1. monoclinic As2Ga2Sr (No. 10): r²SCAN bulk elastic modulus 57 GPa